First-principles data

formula & case & method & remark & ground-state Bader charge of Rh [e] & Bader charge of Rh with the core hole (hole charge included) [e] & initial-state Rh 3d5/2 CLS range over like atoms (max − min) [eV] \\
\hline
Rh(111) (clean surface) & surface Rh atom (bonded to 9 Rh, and to C and Mo of the adsorbate; 0.2 Å above the adsorbate-free surface's top heavy atom; one of 4 alike) beside reacted Mo(CO)6 (split into C4MoO4 (on Rh) and 2 × CO (on Rh)), surface concentration Γ = 1.01 nm⁻² & r²SCAN on r²SCAN+rVV10 geometries & other products may be lower & 0.02 & -0.09 & 0.33 \\